First-principles data

With r²SCAN, we obtain for the (100) surface of Sc3MgRu2 (P4/mmm) (ending in 3 Sc over MgRu2) a work function Φ of 2.91 eV.

With r²SCAN, we obtain for the (111) face of full-Heusler Fe2SnV (top layer half a layer of Sn, then Fe) a work function Φ of 4.47 eV.

Calculations on the (001) face of N2TaY (Pnma, #62) (top layer half a layer of N, then Ta, Y, N, N, Y, Ta, 2 N and Ta) with r²SCAN yield a work function Φ of 4.48 eV.

Calculations on the (001) face of La3N2Sn (Pmmn, #59) (top layer Sn, then 2 La) with r2SCAN+rVV10 yield a work function Φ of 2.87 eV.

Calculations on the (001) face of LaP2Rh2 (P4/nmm, #129) (top layer half a layer of P, then La) with r²SCAN yield a work function Φ of 3.95 eV.

Calculations on the (10-11) face of MgY3Zn4 (R-3m, #166) (top layer half a layer of Mg, then Zn) with r²SCAN yield a work function Φ of 3.51 eV.

Calculations on the (100) face of B6Co21Nb2 (Fm-3m, #225) (top layer B, then 2 Nb) with r²SCAN yield a work function Φ of 3.55 eV.

With r²SCAN, we obtain for the (101) face of CaGaIr2La (Imm2, #44) (top layer Ga, then Ca) a work function Φ of 3.33 eV.

Calculations on the (201) face of AsSb2Se (Cm, #8) (top layer Sb, then Sb and As) with r2SCAN+rVV10 yield a work function Φ of 4.21 eV.

With r²SCAN, we obtain for the (101) face of NdP2Ru2 (I4/mmm, #139) (top layer P, then Ru) a work function Φ of 4.75 eV.

With r²SCAN, we obtain for the (001) face of Ge2HoRh2 (I4/mmm, #139) (top layer half a layer of Ho, then Ge) a work function Φ of 2.77 eV.

Calculations on the (001) face of CaCu4Si4Y (P4/mmm, #123) (top layer Si, then 2 Cu, Si and Y) with r²SCAN yield a work function Φ of 4.80 eV.

Calculations on the (001) face of ordered Ba0.5Sr0.5Ag (Amm2, #38) (top layer Ba, then Ag) with r²SCAN yield a work function Φ of 2.16 eV.

Calculations on the (0001) face of Au2GaY (P63/mmc, #194) (top layer Ga, then Au) with r²SCAN yield a work function Φ of 4.60 eV.

Calculations on the (10-10) face of NiAs-type STi (top layer S, then 2 Ti) with r²SCAN yield a work function Φ of 3.94 eV.

Calculations on the (111) face of CsCl-type TlYb (top layer half a layer of Tl, then Yb) with r²SCAN yield a work function Φ of 3.48 eV.

Calculations on the (100) face of HfMg3Rh4 (P4/mmm, #123) (top layer Mg2Rh2, then MgHfRh2) with r²SCAN yield a work function Φ of 4.12 eV.

With r²SCAN, we obtain for the (001) surface of Y3Ag2Al3 (Cmcm) (ending in YAl over Y) a work function Φ of 3.28 eV.

Calculations on the (001) face of CuEuIn4 (Cmcm, #63) (top layer half a layer of EuCuIn, then In) with r²SCAN yield a work function Φ of 3.56 eV.

Calculations on the (01-11) surface of Li3NdBi2 (P-3m1) (ending in Li over Li and Bi) with r²SCAN yield a work function Φ of 2.51 eV.

Calculations on the (10-11) face of Co2Fe2Ge (R-3m, #166) (top layer Fe, then Co) with r²SCAN yield a work function Φ of 3.80 eV.

With r²SCAN, we obtain for the (011) face of Al3Au2Hf2PtZr (Amm2, #38) (top layer Al, then HfPtAl, Al, Au and Hf) a work function Φ of 4.07 eV.

With r²SCAN, we obtain for the (10-10) face of CaGa2Pt3 (P6/mmm, #191) (top layer half a layer of Ga, then 2 Pt) a work function Φ of 4.81 eV.

Calculations on the (100) face of SmTe2 (P4/nmm, #129) (top layer half a layer of SmTe2, then SmTe2) with r2SCAN+rVV10 yield a work function Φ of 4.29 eV.